DFT results

crystal & symmetry & case & functional & remark & E$_{form}$ [eV per atom] \\
\hline
In4TeSeS2 & Pm & - & r²SCAN+D4 & doubtful: it includes the strain energy of another functional's geometry & -0.64 \\
AlGa$_{2}$N$_{3}$ & Cm, monoclinic & - & MACE-MPA-0 (machine-learned potential) & - & -0.84 \\
NbCrS$_{2}$Se$_{2}$ & P2/m, monoclinic & - & rev-vdW-DF2 & - & -0.80 \\
PdPtHgTe3 & C2/m & - & DFT-PBEsol & doubtful & -0.30 \\
In2Ga3AlAs6 & Cm & - & DFT-PBEsol & - & -0.27 \\
Pd$_{3}$TaTi$_{2}$Si$_{2}$Ge & Pm, monoclinic & - & SevenNet-0 (machine-learned potential) & - & -0.74 \\
TaSe$_{2}$ & P6$_{3}$/mmc, hexagonal & isolated sheet, 1L & PBE+D3(BJ) & - & -0.69 \\
Sn$_{3}$GeO$_{8}$ & Immm, orthorhombic & - & SevenNet-l3i5 (machine-learned potential) & - & -1.60 \\